formula; space group; case; theory; remark; result
Bi6Ti3TeO18; P1; Sn on Bi's site, site 1a at 0 0 0; r2SCAN with HSE06 band edges; -; "zero phonon line (electron capture at charge 0) 1.88 eV; relaxation energy (electron capture at charge 0) 1.18 eV; mean phonon energy (electron capture at charge 0) 48 meV; lower bound on the Huang Rhys factor (electron capture at charge 0) 24.6; classical barrier to nonradiative capture (electron capture at charge 0) 0.10 eV; emission peak if radiative (electron capture at charge 0) 0.69 eV"
NaCl-type BaO; -; point defect C_O; r2SCAN with HSE06 band edges; further charges may be stable; "zero phonon line (hole capture at charge +2) 1.70 eV; relaxation energy (hole capture at charge +2) 0.83 eV; mean phonon energy (hole capture at charge +2) 107 meV; lower bound on the Huang Rhys factor (hole capture at charge +2) 7.8; classical barrier to nonradiative capture (hole capture at charge +2) 0.22 eV; emission peak if radiative (hole capture at charge +2) 0.86 eV"